DFT results

Q: What does TM give for Au₃Ag₇Al (space group P3)?
A: The density of states within about 0.4 eV of the Fermi level is 0.290 states/eV per atom.